Computed values

Q: What does Slack's formula on r2SCAN's elastic constants give for CsRb(SCN)2 [P1]?
A: The lattice thermal conductivity at 300 K by Slack's formula is 0.3 W/(m K).

Task: estimate the Slack's formula on r2SCAN+rVV10's elastic constants result for orthorhombic calcium bromide iodide (CaIBr) [Pnma, no. 62].
Answer: lattice thermal conductivity at 300 K by Slack's formula 0.7 W/(m K)

Task: estimate the Slack's formula on r2SCAN's elastic constants result for RbPaS3 [Pm-3m].
Answer: lattice thermal conductivity at 300 K by Slack's formula 6.9 W/(m K)

Task: estimate the Slack's formula on r2SCAN+rVV10's elastic constants result for tetragonal AgCuHgI<sub>4</sub> [I-4, no. 82].
Answer: lattice thermal conductivity at 300 K by Slack's formula 0.4 W/(m K)

Task: estimate the Slack's formula on r2SCAN+rVV10's elastic constants result for rhombohedral K<sub>2</sub>Te<sub>7</sub> [R-3, no. 148].
Answer: lattice thermal conductivity at 300 K by Slack's formula 0.7 W/(m K)

Task: estimate the Slack's formula on r2SCAN's elastic constants result for monoclinic CsFeGeO<sub>4</sub> [Cc, no. 9].
Answer: lattice thermal conductivity at 300 K by Slack's formula 1.1 W/(m K)

Q: What does Slack's formula on r2SCAN+rVV10's elastic constants give for trigonal Ca<sub>2</sub>PbI<sub>6</sub> [P-3m1, no. 164]?
A: The lattice thermal conductivity at 300 K by Slack's formula is 0.6 W/(m K).

Task: estimate the Slack's formula on r2SCAN+rVV10's elastic constants result for rhombohedral dithallium oxide (Tl<sub>2</sub>O) [R-3m, no. 166].
Answer: lattice thermal conductivity at 300 K by Slack's formula 1.0 W/(m K)